reaction AlH2(Cp)* → AlH2* + (Cp)* on Al/Cu-terminated θ-CuAl2(101)
functional: optB88-vdW//rev-vdW-DF2
remark: this method puts whole depositions too far uphill
reaction energy with each species adsorbed separately: 0.13 eV

CH₂NH₂* dissociation into CH₂* and NH₂* on the Co/Si-terminated CoSi₂(110) surface
functional: optB88-vdW//rev-vdW-DF2
remark: not checked against measurements
reaction energy with each species adsorbed separately: -0.85 eV

OH-terminated α-cristobalite SiO₂(101) with 4.9 single Si-OH groups per nm², band of the symmetric Ru-C stretch of C bonded to O and Ru (one mode per cell) at the reacting site before the step O-Ru(C5H5)(CO)2* + H2O → O-Ru(OH)(CO)2* + CpH (earlier: RuCpEt(CO)2 binds at O-H and loses Et as C2H6), A_cell = 1.6 nm²
functional: DFT (PBEsol)
remark: not checked against measurements; less sure, as it couples to atoms that were held
absolute IR intensity A per cell (E-field perpendicular to the surface): 0.1 km/mol

cubic lanthanum(III) oxide (Ia3̄, #206), Pt interstitial (Ptᵢ), growth conditions chosen to minimise the dopant's formation energy, Pt chemical potential 0 eV referenced to the element
functional: r²SCAN with HSE06 band edges
remark: a lower state may be missing; the guest may have taken a host atom's site; not checked against measurements
E_form at the VBM (q = -2): 9.97 eV

Ir(111) with subsurface interstitial O, O coverage 15.5 atoms/nm² (9 per cell), most weakly bound atom at its most stable subsurface site within 2.15 Å of the surface, the rest staying adsorbed
functional: r²SCAN+rVV10 on rescaled rev-vdW-DF2 geometries
remark: the same calculation in rev-vdW-DF2 missed its lab check on pure metals; metastable, as a structure with a displaced host atom lies lower; reference state: metastable, as a structure with a displaced host atom lies lower
energy relative to adsorbed O: 1.15 eV

gaseous SiHFCl2, name: dichlorofluorosilane
functional: G0W0@ωB97X-D3(BJ)//ωB97X-D3(BJ)
IE of occupied level 7, numbered from the top with degenerate levels merged: 19.5 eV

bare Al(111), ordered monolayer of the thiol C2H6S (R-SH → RS* + ½ H2, R = ethyl), 4.84 molecules per nm², 1 per cell
functional: rev-vdW-DF2
remark: not checked against measurements
work function of the surface without the monolayer: 4.29 eV

single Mg atom adsorbed on clean TaC(100), no chemical reaction with the support
functional: r²SCAN+rVV10
remark: this method missed its lab check
binding energy relative to the free atom (positive = bound): 1.28 eV

monoclinic ZrO2 (P21/c), N on O's site next to Y on Zr's site, charge -1, spin 1/2, on the O site with 4 Zr at a mean 2.21 Å, about C1 symmetry
functional: PBEsol on HSE06 geometries
remark: this charge is never the stable one
summed spin population Σρ(N): 0.72 electrons
summed spin population Σρ(O): 0.26 electrons
summed spin population Σρ(Y): 0.03 electrons
summed spin population Σρ(Zr): -0.01 electrons

W diffusion in bulk hcp Ru
functional: DFT (PBEsol)
remark: the same calculation in r2SCAN missed its lab check
energy of W in the substitutional position above its ground-state configuration there: 0.00 eV
relative energy of the substitutional W–vacancy pair on Ru sites, referenced to the most stable W state there: 3.04 eV

OH/H-terminated Si₀.₅Ge₀.₅(100) (OH on dimer Si, H on dimer Ge, on alternate sides of the row), etch step (*Ge)(*GeH)(*Si)Si(OH) + HF(g) + HF(g) → (*Ge)(*GeH)(*Si)SiF + HF(g) + H2O(g) (HF replacing OH, with a second HF as the proton's relay), Si site with initial d(Si–O) = 1.66 Å, d(Si–Si) = 2.37 Å, d(Si–Ge) = 2.39, 2.46 Å, 1.22 nm² supercell
functional: r²SCAN+rVV10
remark: this method missed its lab check on barriers; one random arrangement of the alloy
intrinsic barrier from the adsorbed state: 0.73 eV
ETS relative to the separated reactants: -0.47 eV
reverse activation barrier relative to the adsorbed products: 0.83 eV
overall energy barrier, desorption included (largest energy rise from any state to any later state): 0.88 eV

magnesium aluminium oxide spinel, Ti interstitial (Tiᵢ)
functional: DD-RSH-CAM
remark: a lower state may be missing; less sure for a partly filled d or f shell; the host's gap may be too wide; this method missed its lab check
transition level ε(+4/+3) measured from the VBM: 3.37 eV
transition level ε(+4/+3) measured down from the CBM: 5.87 eV
transition level ε(+3/+2) measured from the VBM: 5.52 eV
transition level ε(+3/+2) measured down from the CBM: 3.71 eV
transition level ε(+2/+1) measured from the VBM: 7.87 eV
transition level ε(+2/+1) measured down from the CBM: 1.37 eV